DFT results

Crystal	System	Theory	Mean bond distance of the stretching bonds [Å]	Cartesian interatomic force constant along the bond [eV/Å²]
hydroxylated α-cristobalite SiO2(101) (single silanols, 4.9 OH/nm²)	band of the Ge-O stretch of OH bonded to Ge (one mode per cell) at the reacting site before the step Ge-O-H* + Hf(NMe2)4 → Ge-O-Hf(NMe2)3* + HNMe2 (earlier: GeCl4 binds at O-H and loses Cl as HCl, then H2O replaces the grafted group's Cl with OH, releasing HCl (three times)), in-plane cell area of 1.6 nm²	r²SCAN+rVV10	1.759	22.2